Simulation summary

HSE run on Mn3Zr3S8 in R-3m finished: calculated band gap E_g = 0.00 eV
HSE run on NbOICl2 in C2 finished: calculated band gap E_g = 2.12 eV
r²SCAN run on HfAgB in Cmcm, no. 63 finished: calculated band gap E_g = 0.00 eV
r²SCAN run on Y5PSe4 in I4/mmm, no. 139 finished: calculated band gap E_g = 0.00 eV
r²SCAN run on La3Ni2Al7 in R-3m, no. 166 finished: calculated band gap E_g = 0.00 eV
HSE run on K3BiP2S8 in P2_12_12_1, no. 19 finished: calculated band gap E_g = 2.85 eV
r²SCAN+U run on TlNi(SO4)2 in C2/m, no. 12 finished: calculated band gap E_g = 0.00 eV
r²SCAN+rVV10 run on C22H38F6MnN8O4P in P-1, no. 2 finished: calculated band gap E_g = 1.73 eV
GW (G0W0@r²SCAN) run on As2Se2S in C2/m, no. 12 finished: calculated band gap E_g = 1.13 eV; vs expt.: As2Se2S (amorphous): optical gap = 1.62 eV (298 K, photon energy where absorption coefficient is about 8 cm-1, optical transmission)
HSE run on KNiAsO4 in R-3, no. 148 finished: calculated band gap E_g = 4.81 eV
r²SCAN run on GeP3 in Pmm2, no. 25 finished: calculated band gap E_g = 0.00 eV
HSE run on SbS2 in C2/m finished: calculated band gap E_g = 1.72 eV
HSE run on Li4NiSbO6 in C2, no. 5 finished: calculated band gap E_g = 2.28 eV
r²SCAN run on La2RhPt4Sn3 in P-4m2, no. 115 finished: calculated band gap E_g = 0.00 eV
HSE run on CoMn2FeN4 in I-4, no. 82 finished: calculated band gap E_g = 0.00 eV
HSE run on C30H30N2O16Tm2 in P-1, no. 2 (remark: 4f levels left out) finished: calculated band gap E_g = 4.41 eV